First-principles data

We ran PBEsol on KNa3C4N4 [Fmm2, No. 42] and found that its E_form is -0.1 eV/atom.

We ran PBEsol on MgZn3Si4As8 [P1, No. 1] (remark: without LO-TO splitting) and found that its maximum zone-center phonon frequency (no LO-TO splitting) is 406 cm-1.